Relaxed structures from a DFT study of S on As's site next to a vacancy of As in GaAs (F-43m)

They can include metastable forms and reference structures, such as a clean host or a free molecule. Learned potentials proposed many of the starting structures, and made any amorphous part.

A periodic cell (As106Ga108S, charge -1, net moment 1 μB), relaxed in HSE06:
215
Lattice="0 0 -17.0037 17.0042 0 0 0 -17.0043 0" pbc="T T T"
Ga 8.553 -14.207 -17.001
As 1.495 -9.877 -15.663
As 1.447 -15.555 -15.613
As 7.103 -15.595 -15.586
As 12.775 -15.583 -15.595
As 9.943 -12.76 -15.581
As 4.325 -12.702 -15.638
As 15.618 -12.733 -15.608
As 12.761 -9.915 -15.595
As 4.279 -7.067 -15.59
As 9.92 -7.087 -15.598
As 15.608 -7.079 -15.609
As 1.431 -4.25 -15.598
As 7.091 -4.252 -15.593
As 12.76 -4.248 -15.597
As 4.259 -1.426 -15.605
As 9.932 -1.42 -15.591
As 15.604 -1.405 -15.6
As 7.176 -9.923 -15.537
Ga 2.851 -16.989 -14.194
Ga 14.187 -16.999 -14.176
Ga 0.022 -14.155 -14.186
Ga 11.358 -14.17 -14.171
Ga 5.685 -14.149 -14.192
Ga 2.879 -11.317 -14.221
Ga 14.189 -11.327 -14.184
Ga 0.041 -8.499 -14.211
Ga 5.691 -8.517 -14.189
Ga 11.339 -8.497 -14.179
Ga 2.846 -5.669 -14.175
Ga 8.513 -5.668 -14.18
Ga 14.179 -5.668 -14.182
Ga 0.013 -2.827 -14.184
Ga 5.678 -2.837 -14.18
Ga 11.344 -2.837 -14.171
Ga 8.514 -0.007 -14.168
Ga 8.552 -11.339 -14.134
As 4.268 -15.574 -12.767
As 9.932 -15.587 -12.754
As 15.606 -15.574 -12.766
As 1.447 -12.728 -12.786
As 12.776 -12.746 -12.757
As 4.267 -9.915 -12.76
As 15.612 -9.906 -12.774
As 1.426 -7.083 -12.76
As 7.094 -7.085 -12.759
As 12.758 -7.08 -12.757
As 9.925 -4.253 -12.751
As 4.262 -4.247 -12.755
As 15.593 -4.243 -12.766
As 1.43 -1.401 -12.771
As 7.093 -1.424 -12.75
As 12.763 -1.412 -12.759
As 7.103 -12.755 -12.746
As 9.955 -9.913 -12.727
Ga 2.851 -14.147 -11.351
Ga 0.024 -11.327 -11.354
Ga 2.841 -2.821 -11.351
Ga 0.012 -16.993 -11.347
Ga 5.678 -16.997 -11.343
Ga 8.513 -14.173 -11.329
Ga 14.187 -14.165 -11.342
Ga 5.683 -11.331 -11.337
Ga 11.363 -11.334 -11.323
Ga 2.848 -8.5 -11.345
Ga 8.506 -8.501 -11.333
Ga 14.176 -8.499 -11.342
Ga -0.001 -5.665 -11.349
Ga 5.679 -5.671 -11.341
Ga 11.331 -5.674 -11.326
Ga 8.506 -2.844 -11.328
Ga 14.174 -2.832 -11.341
Ga 11.344 -0.001 -11.336
As 1.43 -15.569 -9.935
As 7.093 -15.59 -9.913
As 12.763 -15.581 -9.924
As 4.259 -12.735 -9.91
As 9.932 -12.749 -9.916
As 15.604 -12.74 -9.932
As 1.431 -9.912 -9.921
As 7.092 -9.916 -9.912
As 12.754 -9.906 -9.902
As 4.259 -7.083 -9.922
As 9.904 -7.084 -9.897
As 15.586 -7.076 -9.922
As 7.088 -4.263 -9.906
As 1.413 -4.234 -9.941
As 12.751 -4.249 -9.92
As 4.259 -1.412 -9.924
As 9.924 -1.419 -9.917
As 15.592 -1.406 -9.93
Ga 2.841 -16.99 -8.515
Ga 14.174 -17 -8.504
Ga 0.013 -14.156 -8.509
Ga 5.678 -14.16 -8.499
Ga 11.345 -14.17 -8.499
Ga 2.855 -11.305 -8.477
Ga 8.513 -11.335 -8.49
Ga 14.178 -11.331 -8.51
Ga 0.004 -8.497 -8.514
Ga 5.667 -8.503 -8.49
Ga 11.303 -8.51 -8.468
Ga 2.832 -5.651 -8.532
Ga 8.471 -5.692 -8.456
Ga 14.156 -5.671 -8.499
Ga 5.673 -2.834 -8.502
Ga 11.328 -2.843 -8.494
Ga 17.002 -2.825 -8.511
Ga 8.506 -0.008 -8.492
As 4.262 -15.585 -7.09
As 9.925 -15.59 -7.084
As 15.593 -15.574 -7.093
As 1.431 -12.742 -7.086
As 7.091 -12.748 -7.084
As 12.761 -12.743 -7.089
As 15.584 -9.905 -7.097
As 1.411 -7.052 -7.112
As 12.733 -7.083 -7.075
As 9.908 -4.264 -7.073
As 4.232 -4.242 -7.095
As 15.575 -4.24 -7.096
As 1.413 -1.396 -7.102
As 7.088 -1.43 -7.074
As 12.751 -1.416 -7.088
As 4.28 -9.904 -7.038
As 9.867 -9.906 -7.031
As 7.053 -7.118 -7.019
Ga -0.001 -16.992 -5.671
Ga 5.679 -17 -5.665
Ga 2.846 -14.166 -5.667
Ga 8.513 -14.161 -5.668
Ga 14.18 -14.158 -5.669
Ga 0.01 -11.31 -5.69
Ga 11.328 -11.333 -5.671
Ga 14.16 -8.499 -5.669
Ga 2.848 -8.423 -5.687
Ga 5.593 -5.683 -5.654
Ga 16.993 -5.653 -5.683
Ga 2.832 -2.804 -5.686
Ga 14.156 -2.838 -5.665
Ga 11.331 -0.01 -5.663
Ga 5.753 -11.304 -5.602
Ga 11.293 -5.697 -5.639
Ga 8.472 -2.881 -5.645
Ga 8.372 -8.594 -5.514
As 1.426 -15.58 -4.254
As 7.094 -15.582 -4.252
As 12.758 -15.584 -4.257
As 4.28 -12.751 -4.269
As 15.608 -12.731 -4.258
As 1.424 -9.861 -4.293
As 12.748 -9.914 -4.25
As 15.579 -7.071 -4.265
S 4.178 -7.032 -4.304
As 12.733 -4.262 -4.253
As 1.411 -4.224 -4.285
As 4.259 -1.414 -4.253
As 9.905 -1.44 -4.253
As 15.586 -1.414 -4.26
As 9.92 -12.742 -4.25
As 9.867 -7.114 -4.223
As 7.053 -4.317 -4.219
As 6.856 -9.838 -4.016
Ga 8.452 -11.299 -2.887
Ga 2.914 -11.213 -2.906
Ga 17.001 -8.484 -2.852
Ga 2.848 -5.649 -2.913
Ga 2.848 -16.996 -2.836
Ga 14.176 -16.998 -2.838
Ga 5.692 -14.152 -2.82
Ga 11.339 -14.161 -2.839
Ga 0.041 -14.13 -2.838
Ga 14.175 -11.325 -2.84
Ga 11.311 -8.515 -2.821
Ga 14.16 -5.667 -2.837
Ga 11.303 -2.869 -2.827
Ga 0.004 -2.823 -2.839
Ga 5.667 -2.847 -2.834
Ga 8.506 -0.004 -2.835
Ga 8.372 -5.823 -2.743
As 1.495 -12.678 -1.459
Ga 4.531 -9.846 -1.488
As 6.856 -7.321 -1.499
As 1.423 -7.042 -1.476
As 4.267 -15.581 -1.421
As 9.955 -15.614 -1.423
As 15.612 -15.567 -1.43
As 7.177 -12.805 -1.415
As 12.761 -12.745 -1.421
As 9.891 -9.924 -1.413
As 15.6 -9.909 -1.428
As 12.748 -7.086 -1.422
As 4.28 -4.298 -1.433
As 9.867 -4.305 -1.431
As 15.583 -4.239 -1.432
As 1.431 -1.416 -1.424
As 7.092 -1.425 -1.421
As 12.754 -1.434 -1.431
Ga 2.914 -8.43 -0.127
Ga 0.024 -16.987 -0.01
Ga 14.189 -14.156 -0.009
Ga 2.879 -14.12 -0.019
Ga 0.045 -11.314 -0.022
Ga 5.832 -11.292 -0.047
Ga 11.328 -11.324 -0.013
Ga 8.452 -8.45 -0.037
Ga 14.175 -8.496 -0.011
Ga 5.753 -5.735 -0.032
Ga 11.328 -5.666 -0.004
Ga 0.009 -5.645 -0.027
Ga 2.855 -2.859 -0.032
Ga 8.513 -2.846 -0.002
Ga 14.178 -2.826 -0.006
Ga 5.683 0 -0.006
Ga 11.363 -0.013 -0.002
